Simulation summary

Compound	Functional	Remark	ΔEv (film relative to the substrate) [eV]	ΔEc (film relative to the substrate) [eV]
InP (110) [F-43m]/NdScO3 (001) [Pnma] heterointerface	r2SCAN+rVV10 with HSE06 band edges	4f levels left out	2.30	-2.43